First-principles data

We ran r2SCAN+U+rVV10 on Na2Mn2(C2O4)(SO3)2·2H2O in No. 15 and found that its pressure derivative of the band gap is -84.3 meV/GPa, its calculated volumetric deformation potential of the energy gap is 4.53 eV, its calculated direct band gap deformation potential ∂Eg,dir/∂ln V is 4.54 eV, its log-log slope of magnetic moment versus volume is 0.02 and its inverse volume compressibility is 53.7 GPa.
When CuAuSe4 in P21/m is calculated with r²SCAN, the pressure derivative of the band gap is -81.3 meV/GPa, the calculated volumetric deformation potential of the energy gap is 2.61 eV, the calculated direct band gap deformation potential ∂Eg,dir/∂ln V is 1.10 eV and the inverse volume compressibility is 32.1 GPa.
When BiAl2Te4 in No. 126 is calculated with r2SCAN+rVV10, the pressure derivative of the band gap is -101 meV/GPa, the calculated volumetric deformation potential of the energy gap is 2.11 eV, the calculated direct band gap deformation potential ∂Eg,dir/∂ln V is 1.94 eV and the inverse volume compressibility is 21.0 GPa.
We ran r²SCAN on ZnScInS4 in Imma and found that its pressure derivative of the band gap is -16.0 meV/GPa, its calculated volumetric deformation potential of the energy gap is 1.28 eV, its calculated direct band gap deformation potential ∂Eg,dir/∂ln V is 1.28 eV and its inverse volume compressibility is 79.9 GPa.
We ran r²SCAN on SrYCuSeS2 in No. 63 and found that its pressure derivative of the band gap is 0.2 meV/GPa, its calculated volumetric deformation potential of the energy gap is -0.01 eV, its calculated direct band gap deformation potential ∂Eg,dir/∂ln V is -0.57 eV and its inverse volume compressibility is 51.4 GPa.
We ran r²SCAN on Lu3IrO7 in No. 11 and found that its pressure derivative of the band gap is -8.7 meV/GPa, its calculated volumetric deformation potential of the energy gap is 1.44 eV, its calculated direct band gap deformation potential ∂Eg,dir/∂ln V is 1.35 eV, its log-log slope of magnetic moment versus volume is 0.22 and its inverse volume compressibility is 165 GPa.
When Sr2Pd3O8 in C2/m is calculated with r²SCAN, the pressure derivative of the band gap is 7.2 meV/GPa, the calculated volumetric deformation potential of the energy gap is -0.86 eV, the calculated direct band gap deformation potential ∂Eg,dir/∂ln V is -0.97 eV and the inverse volume compressibility is 120 GPa.
When Bi2Sn2O7 in Cc is calculated with r²SCAN, the pressure derivative of the band gap is 4.8 meV/GPa, the calculated volumetric deformation potential of the energy gap is -0.55 eV and the inverse volume compressibility is 116 GPa.
When As2SeS2 in No. 14 is calculated with r2SCAN+rVV10, the pressure derivative of the band gap is -88.5 meV/GPa, the calculated volumetric deformation potential of the energy gap is 1.42 eV, the calculated direct band gap deformation potential ∂Eg,dir/∂ln V is 1.53 eV and the inverse volume compressibility is 16.1 GPa.
When In2AlCrSe6 in C2/c is calculated with r²SCAN, the pressure derivative of the band gap is 38.1 meV/GPa, the calculated volumetric deformation potential of the energy gap is -2.23 eV, the log-log slope of magnetic moment versus volume is 0.44 and the inverse volume compressibility is 58.4 GPa.
When Cs3Ag3Sb2 in No. 166 is calculated with r2SCAN+rVV10, the pressure derivative of the band gap is -83.7 meV/GPa, the calculated volumetric deformation potential of the energy gap is 1.66 eV, the calculated direct band gap deformation potential ∂Eg,dir/∂ln V is 0.09 eV and the inverse volume compressibility is 19.8 GPa.
We ran r2SCAN+rVV10 on C6H14ClGdN10O7 in No. 2 and found that its pressure derivative of the band gap is 59.8 meV/GPa, its calculated volumetric deformation potential of the energy gap is -1.13 eV, its calculated direct band gap deformation potential ∂Eg,dir/∂ln V is -1.08 eV, its log-log slope of magnetic moment versus volume is 0.00 and its inverse volume compressibility is 18.8 GPa.